{"formula": "IrNiSi₂", "case": "thin (010)-oriented layer, thickness: approx. 12 Å, indexing: ordered cell, substitution: Co for outermost Ir", "xc": "GGA-PBE", "average DOS within approximately ±0.2 eV of the Fermi level [states/eV per atom]": 0.468}
{"formula": "Al₅In₃O₁₂", "sg": "No. 1", "xc": "SevenNet-0 (machine-learned potential)", "v_t (polycrystal) [km s⁻¹]": 3.921, "elastic-constant Debye temperature T_D [K]": 607.5}
{"formula": "Zn3S2Se", "sg": "Cm", "case": "neutral Zn vacancy (site 1 of 6), 36-atom cell", "xc": "GGA-PBEsol", "remark": "doubtful", "total spin moment m_s of the cell [Bohr magnetons]": 0.033}
{"formula": "karrooite (MgTi₂O₅)", "case": "(001)-oriented surface, 10.1 Å slab", "xc": "GGA-PBE", "average nearest-neighbour interatomic distance [Å]": 1.855, "vertical distance between the film's topmost and bottommost nuclei [Å]": 9.078, "minimum atomic pair distance r_min [Å]": 1.688}
{"formula": "Nb₄N₅", "sg": "No. 87", "xc": "GGA-PBE", "average DOS within approximately ±0.2 eV of the Fermi level [states/eV per atom]": 0.214}
{"formula": "C40 TaSi₂", "sg": "No. 181", "case": "(0001)-oriented surface, 11.0 Å slab", "xc": "GGA-PBE", "average DOS within approximately ±0.2 eV of the Fermi level [states/eV per atom]": 0.736}
{"formula": "ZrWC₂", "case": "thin (112̄0)-oriented layer, thickness: approx. 9 Å, indexing: ordered cell, substitution: Ta for outermost W", "xc": "GGA-PBEsol", "work function φ [eV]": 3.70}
{"formula": "Sn₂S₃Se", "sg": "No. 156", "case": "As substituting for Se (As(Se)), sublattice concentration 1/4", "xc": "MACE-MPA-0+D3(BJ) (machine-learned potential)", "energy of substitution [eV]": 1.44}
{"formula": "Sr₃Mg₃N₄", "sg": "No. 10", "xc": "GGA-PBE", "remark": "doubtful", "average DOS within approximately ±0.4 eV of the Fermi level [states/eV per atom]": 0.056}
{"formula": "TeSe", "sg": "No. 5", "xc": "GGA-PBEsol", "mean atomic volume [Å3/atom]": 27.7}
{"formula": "HfTi₃N₂", "sg": "No. 38", "xc": "GGA-PBE", "remark": "doubtful: it includes the strain energy of another functional's geometry", "formation energy [eV per atom]": -1.28}
{"formula": "CuAl₆", "sg": "No. 12", "case": "neutral antisite Cu on the Al sublattice (Cu(Al)) (site 3 of 3), Al-rich environment, 35 atoms per supercell", "xc": "PET-MAD-S 1.6 (machine-learned potential)", "formation energy [eV]": 0.08}
{"formula": "VNbS₄", "sg": "No. 65", "case": "(100)-oriented surface, 8.2 Å slab", "xc": "GGA-PBE", "remark": "doubtful: it includes the strain energy of another functional's geometry", "specific surface energy [J/m²]": 0.30}
{"formula": "Sb₂S₃", "sg": "No. 12", "xc": "PBE+D3(BJ)", "cell length a [Å]": 14.00, "lattice parameter b [Å]": 3.793, "unit-cell edge length c [Å]": 8.972, "volumetric mass density [g/cm3]": 4.758, "average nearest-neighbour interatomic distance [Å]": 2.510, "conventional unit cell angle β [°]": 95.60, "experiment": "Sb2S3 (orthorhombic, Pnma): density = 4.562 g/cm³ (298 K)"}
{"formula": "GaPO₄", "sg": "No. 82", "case": "(100)-oriented surface, 4.9 Å slab", "xc": "WC", "electron affinity χ [eV]": 5.16}
{"formula": "NbP2", "sg": "C2/m", "xc": "GGA-PBEsol", "cell length a [Å]": 8.819, "lattice parameter b [Å]": 3.242, "unit-cell edge length c [Å]": 7.488}